First-principles data

An O atom (bonded to 3 In; to 3 In and 1 Zn without the defect; 2.60 Å from the defect) at an O vacancy (charge 0; the missing O was bonded to 1 In and 2 Zn; nearest metals In at 1.2 Å, Zn at 1.8 Å, Zn at 1.8 Å, In at 3.4 Å and Zn at 3.5 Å) in indium zinc oxide (amorphous, 1 In per 1 Zn) was studied in HSE06 on r2SCAN geometries (remark: such values missed their lab check; a learned potential made the glass), where its oxygen-17 quadrupolar coupling C_Q equals 4.77 MHz.

the gas-phase ligand exchange MoOF4 + Al(N(CH3)2)3 → MoO(N(CH3)2)F3 + Al(N(CH3)2)2F was studied in PBE0-D3(BJ)//ωB97X-D3(BJ) (remark: not checked against measurements), where its ΔrH(298 K) equals -101.4 kJ mol⁻¹.

A Ce atom occupying an Al lattice site in YAG (YAG) (on the 16a site with 6 O neighbours at a mean 1.92 Å) was studied in r2SCAN with HSE06 band edges (remark: such peaks were too low in GaN; not checked against measurements), where its peak photon energy emitted if hole capture by the 0 charge state is radiative equals 3.03 eV.

Within ωB97M-V/SMD//B3LYP-D4, the aqueous cleavage of the Ti-O bond of Ti(OH)3-OTi(OH)3 (a cluster model of TiO2) by acid hydrolysis with H3O⁺ (2 further explicit waters, etchant at 1 mol/L, hydrolysis) (remark: this method missed its lab check; includes the metal's uptake of water; the metal may hold too few waters; forms with a further bridge, which can be much lower, were left out) is found to have a ΔG of the reactant complex vs. separated reactants (25 °C) of -26.6 kJ mol⁻¹, a ΔG‡ (Ti–O cleavage, 25 °C, vs. separated reactants) of 5.2 kJ mol⁻¹ and a free energy of the product complex with respect to the isolated reactants at 25 °C of 2.3 kJ mol⁻¹.

A Zn atom (bonded to 5 O at 1.95 to 2.22 Å) in amorphous Ga-Zn oxide (Ga:Zn = 1:1) (defect-free, quenched sample 3) was studied in LAK on r2SCAN geometries (remark: such values missed their lab check; a learned potential made the glass), where its ⁶⁷Zn quadrupole coupling constant (C_Q) equals -14.9 MHz.

The reaction OH* + MeSO3H → O3SMe* + H2O (surface group's replacement) on hydroxylated (111) surface of bixbyite-type In2O3, bearing 3.4 bridging OH groups per square nanometre (1.78 nm² cell) was studied in RPBE//r2SCAN+rVV10 (remark: not checked against measurements; a barrierless path may exist; a higher saddle may lie on the way; a lower path may exist; the product isn't quite the equation's; the saddle covers only a later part of the step; the saddle covers only part of the step), where its Eb,rev referenced to the adsorbed products equals 0.10 eV.

A surface Zn atom (bonded to 2 F and 2 O, and to F of the adsorbate; 1.3 Å below the adsorbate-free surface's top heavy atom) beside reacted XeF2 (split into FXe (on O) and F (on Zn)) on fluorinated wurtzite ZnO(10-10), with 11.9 F per nm² (coverage 0.75 per nm²) was studied in PBEsol ΔSCF on r2SCAN+rVV10 geometries (remark: its lab check passed, but had no case like this; the surface is metastable, as it has a lower form; other products may be lower), where its ΔEB(Zn 2p3/2) relative to the substrate line equals 0.56 eV.

the Ta(CH2)(CH3)2Cl2 + NH3 abstraction channel of the gas-phase Ta(CH3)3Cl2 + NH2 reaction was studied in ωB97X-D3(BJ), where its entropy of activation at 298 K and 1 bar (doublet pathway, from separated reactants) equals -158.0 J/(mol K) and its zero-point vibrational energy contribution to the enthalpy of activation from separated reactants along the doublet path equals 6.1 kJ mol⁻¹.

Within ωB97M-V/SMD//B3LYP-D4, the second intermediate in the aqueous cleavage of the Ge-N bond of GeF3-NH2 (a cluster model of the oxidised surface of a nitride of Ge) by H2O2 (keeping its O-O bond) (3 further explicit waters, etchant at 1 mol/L, associative path; at this point: adduct) is found to have a Ge-N Wiberg bond order (bond to the leaving group) of 0.78, an IAO charge on the central Ge atom of 1.81 e, an IAO atomic charge on the departing N atom of -0.93 e and a Ge-O WBO (newly formed bond) of 0.67.

the reaction AlH3(N(CH3)3)* → AlH2(N(CH3)3)* + H* on Al-terminated RuAl(100) precovered with 2.5 (EtCp) per nm² (1.61 nm² cell) was studied in harmonic transition-state theory on optB88-vdW//rev-vdW-DF2 (remark: the same calculation in rev-vdW-DF2 missed its lab check on clean surfaces' barriers; the layer rearranges into a higher form than its reference, and a lower one may exist; the search may have missed a lower arrangement of the layer; any barrier to entering the layer is left out; may be too fast, as any rise to the separated fragments isn't counted), where its log10 of the reactive uptake coefficient at 300 °C, excluding site blocking by the layer equals -4.2.

Within rev-vdW-DF2, H-H bond scission in adsorbed H2 to give 2 H* on Mo(110) precovered by 6.2 I nm⁻² (1.12 nm² cell) is found to have a transition-state H–H bond length for the bond being broken of 1.13 Å, a TS imaginary mode frequency with a frozen slab (absolute value) of 796 cm^-1, a q_Bader(ads) at the TS of -0.36 e and a ZPE correction to Ea,fwd of -0.09 eV.

A defect pair of a Si atom occupying an Y lattice site and an O vacancy in cubic yttrium oxide (charge +2, C1 symmetry, local vibrational mode: the 4th highest of 4, mostly of atoms other than the defect's Si) was studied in r²SCAN (remark: its lab check passed, but had no case like this), where its change in harmonic wavenumber when the defect's silicon-28 atom is replaced by silicon-30 equals -2.6 cm^-1.

Within HSE06 ΔSCF on r2SCAN+rVV10 geometries, an F atom (in HF; bonded to H; accepting 2 H bonds from N, donating an H bond to N) of reacted ClF3 (split into ClF2 (with no bond to the surface) and F (on H)) on AlN(0001) with three NH2 and one NH3 per four outermost Al atoms, one on each (coverage 1.00 per nm²) (remark: not checked against measurements; the slab has an unscreened polarization field; other products may be lower) is found to have a F 1s BE shift from the 3-atom average of F bonded to Cl in gas-phase ClF3 of -5.77 eV.

N-doped Pca2₁ HfO2 with N substituting on 3.12% of the anion sublattice and compensating O vacancies on 1.56% of O sites ((111) film at 0% biaxial strain, Hf32O61N2 cell, uniform polarization reversal with oxygen crossing the cation planes, through Pbcm) was studied in r2SCAN+rVV10 (remark: not checked against measurements), where its switching barrier Eb equals 184.7 meV per formula unit, its reaction energy of polarization switching, E_final − E_initial, without dopant rearrangement equals 22.0 meV per formula unit, its half the switched polarization along c equals 67.5 μC/cm² and its spontaneous polarization along the film normal equals 39.4 μC/cm².

Within r²SCAN, a single added Zn atom in borophosphosilicate glass of composition B:P:Si = 3:2:14 (charge +2, mean over cells' lowest sites) (remark: the glass is a bond-switching model) is found to have an atoms-in-molecules (AIM) charge on Zn of 1.46 e and a N↑ − N↓ of 0.0 Bohr magnetons.

Within r²SCAN, N on O's site in amorphous Ga-Zn oxide (Ga:Zn = 5:1) (mean over sites, Fermi level at the conduction band minimum, against ½N2 and ½O2) (remark: a learned potential made the glass; not checked against measurements, and a related check on crystals missed) is found to have an energy required to form the defect in charge state +1 of 6.02 eV and an energy required to form the defect in charge state -1 of 3.38 eV.

one Ti atom on free-standing pristine monolayer WSe2 in the 1H phase, under 4% biaxial tension (at the transition state for passing through) was studied in r2SCAN+rVV10, where its distance from the sheet's mid-plane equals 2.13 Å, its atoms-in-molecules (AIM) charge on Ti equals 1.29 e, its m_Hirshfeld(Ti) equals 0.43 Bohr magnetons, its N↑ − N↓ equals 0.0 Bohr magnetons, its d_min(Ti–Se) equals 2.38 Å and its d_min(Ti–W) equals 2.44 Å.

a Ge dangling bond (backed by two Si and one Ge) near the interface of SiO2 on relaxed Si0.5Ge0.5(001) (0.9 Å into the Si0.5Ge0.5 from interface 1, total charge 0, reaction: Ge• + HCl → Ge-Cl + H) was studied in LC-ωPBE (remark: one path at one site in one model; the released atom ends up bonded, not free; an end point may not be fully relaxed; the path dips below its start; the path dips below its end; the products have a lower arrangement; not checked against measurements), where its total-energy change from initial to final state equals -0.27 eV.

Within r²SCAN, interstitial Co in amorphous WO3 (charge +2, mean over cells' lowest sites) (remark: this method missed its lab check; a learned potential made the glass) is found to have a shortest interatomic distance from Co of 1.91 Å.

the gas-phase ligand exchange WBr5 + GeH4 → WHBr4 + GeH3Br was studied in PBE0-D3(BJ)//ωB97X-D3(BJ) (remark: not checked against measurements; strong spin-orbit coupling is left out), where its ΔrH(298 K) equals 3.2 kJ mol⁻¹.

An O atom (bonded to 1 In and 3 Zn; 3.98 Å from the defect) at interstitial H (charge -1; as H on metal; nearest metals Zn at 1.6 Å, Zn at 1.8 Å, Zn at 2.2 Å, Zn at 3.3 Å and Zn at 3.3 Å) in amorphous In-Zn oxide (In:Zn = 1:5) was studied in HSE06 on r2SCAN geometries (remark: such values missed their lab check; a learned potential made the glass; usually not the lowest form at this charge; includes a lasting rearrangement of the glass), where its oxygen-17 quadrupolar coupling C_Q equals -2.01 MHz.

Si on Hf's site next to Si on Hf's site in HfO2 (Pca21) (charge +1, spin 1/2, about C1 symmetry, nucleus: O with 1 Si at 1.65 Å and 2 Hf at 2.17 to 2.31 Å, 2.53 Å from the atom with the most spin) was studied in r2SCAN on HSE06 geometries (remark: a lower, rearranged state exists; the electron may be partly the host's own; in a test radical the isotropic part was over 25% off the all-electron value), where its isotropic part of the ¹⁷O hyperfine tensor equals -21.3 MHz and its ¹⁷O dipolar hyperfine coupling T (A∥ = a_iso + 2T) equals -13.8 MHz.

Within r2SCAN with half a core hole, an O atom (neighbours Ga at 1.92 Å (which has 5 O), In at 2.08 Å (4 O), Zn at 2.09 Å (5 O), In at 2.22 Å (6 O)) in amorphous multicomponent oxide with In, Ga and Zn cations in a mole ratio of 3:1:1 (defect-free, quenched sample 8, 1 eV broadening, energy scale calibrated to ZnO's measured peak) (remark: not checked against measurements; a learned potential made the glass) is found to have an O K-edge absorption cross section at the 1st of 3 peaks of 1.11 Mb, a maximum cross-section σ_max of O K-edge absorption peak 2 of 3 of 1.26 Mb and a photoabsorption cross-section σ at the 3rd of 3 O K-edge peaks of 0.61 Mb.

Within LAK with a full core hole on r2SCAN geometries, an O atom (neighbours Ga at 1.84 Å (which has 4 O), Zn at 2.01 Å (4 O), Zn at 2.07 Å (4 O), In at 2.21 Å (6 O)) in amorphous multicomponent oxide with In, Ga and Zn cations in a mole ratio of 2:1:2 (defect-free, quenched sample 6, 1 eV broadening, energy scale calibrated to ZnO's measured peak) (remark: not checked against measurements; a learned potential made the glass) is found to have an O K-edge absorption cross section at the 1st of 3 peaks of 1.37 Mb, a maximum cross-section σ_max of O K-edge absorption peak 2 of 3 of 0.94 Mb and a photoabsorption cross-section σ at the 3rd of 3 O K-edge peaks of 0.34 Mb.

An O atom (neighbours Zn at 1.98 Å (which has 3 O), Zn at 1.99 Å (4 O), Zn at 2.02 Å (4 O), In at 2.30 Å (6 O); 2.33 Å from the defect) at an O vacancy holding one H (charge +1; as H on metal; the missing O was bonded to 4 Zn; nearest metals Zn at 1.9 Å, Zn at 1.9 Å, Zn at 1.9 Å, Zn at 2.2 Å and Ga at 3.4 Å) in amorphous In-Ga-Zn oxide (In:Ga:Zn = 5:1:6) was studied in LAK ΔSCF on r2SCAN geometries (remark: not checked against measurements; a learned potential made the glass; without the cell's charged background, about 0.2 eV higher per unit of positive charge), where its O 1s BE shift vs. mean O BE of the defect-free film equals 0.46 eV.

Within r²SCAN, vacancy-mediated migration of Mn in Ti2AlN (No. 194) (on Al's site, paired with a vacancy of Al) (remark: this method missed its lab check; diffusion in real samples may be far faster) is found to have a diffusion activation energy at the equilibrium vacancy concentration, bulk Al reference of 4.07 eV.

substitutional Fe on the N site (Fe_N) in freestanding monolayer h-BN was studied in rev-vdW-DF2 (remark: depends on the cell's size; a lower bound, as the guest's own compounds aren't counted; not checked against measurements), where its ΔEf, neutral charge state, B-rich, Fe supplied by bcc Fe equals 5.78 eV and its ΔEf, neutral charge state, N-rich, Fe supplied by bcc Fe equals 8.33 eV.

The band of the bend of OH bonded to Si (the higher in wavenumber of 2 such; one mode per cell) at the reacting site after the step O-H* + Hf(OiPr)4 → O-Hf(OiPr)3* + iPrOH on α-cristobalite SiO2(101) with 4.9 single silanols per nm² (1.6 nm² cell) was studied in rev-vdW-DF2 (remark: such values missed their lab check in r2SCAN+rVV10; the product may have lower forms), where its harmonic frequency equals 1077 cm^-1.

polar orthorhombic ZrO2 (space group Pca2_1) with 12.5% of the cations replaced by Y and 6.25% by W (stress-free, one quasi-random Zr26Y4W2O64 cell, lowest unconstrained path found for polarization reversal in 32 formula units) was studied in HSE06 on r2SCAN+rVV10 geometries, where its calculated band gap (at the transition state) equals 4.01 eV.

the Ti(CH3)Cl3 + AlCl3 → TiCl4 + Al(CH3)Cl2 TS (ligand exchange, gas phase) (singlet path) was studied in ωB97X-D3(BJ), where its magnitude of the imaginary wavenumber equals 46 cm^-1 and its sum of Hirshfeld charges on the atoms of the first reactant equals 0.07 e.

Within PBEsol on r2SCAN+rVV10 geometries, the Ru/o-Hf0.5Zr0.5O2/Ru stack in short circuit ((111)-oriented Pca2_1 film, (0001)-oriented metal) (6 cation planes thick, ordered alloy, hcp Ru strained to fit the film, abrupt single-domain model, polarization counted from cubic fluorite, with Sc in place of all the outermost cations and 1/2 O removed for each outermost cation at its top interface) (remark: not checked against measurements; such voltages were far off in lab checks, mostly with the wrong sign) is found to have a Vbi at D = 0 (top electron barrier minus bottom) of 0.25 V.

Within transition-state theory on r2SCAN+rVV10 with PBEsol's prefactor, a single Mo adatom at an A step (with a square microfacet) of Zr(0001) (remark: this method missed its lab check on barriers; the slab's magnetism may be an artefact; the prefactor is assumed, and may be tenfold off; only a scale, as the barrier is under 3 kT) is found to have a single-path rate of adatom descent at the step via the hopping mechanism at 25 °C of 6.5e+11 s⁻¹, a single-path rate of adatom descent at the step via the hopping mechanism at 100 °C of 9.3e+11 s⁻¹, a single-path rate of adatom descent at the step via the hopping mechanism at 250 °C of 1.4e+12 s⁻¹ and a single-path rate of adatom descent at the step via the hopping mechanism at 400 °C of 1.7e+12 s⁻¹.